{"compound": "Sr4Cu4BiSb3", "space_group": "Imm2", "method": "hybrid DFT (HSE06)", "energy of mixing from SrCuBi and SrCuSb in the P63/mmc structure [meV/atom]": 1.529}
{"compound": "Sr2Cu2BiSb", "space_group": "C2/m", "method": "hybrid DFT (HSE06)", "energy of mixing from SrCuBi and SrCuSb in the P63/mmc structure [meV/atom]": 1.166}